DFT results

1. trigonal NbMo3SSe7 in P3m1, #156, +1.6% biaxial strain in the (0001) plane, other dimensions held: r2SCAN+rVV10 mean distance to the nearest neighbour 2.539 Å, shortest distance from Nb to its first shell of neighbours 2.583 Å, longest distance from Nb to its first shell of neighbours 2.584 Å
2. orthorhombic Nb3Cr5 intermetallic in Cmmm, #65, on the lattice of V3Cr5: PBEsol mean distance to the nearest neighbour 2.451 Å, mean distance from the Nb site to its 8 nearest neighbours 2.480 Å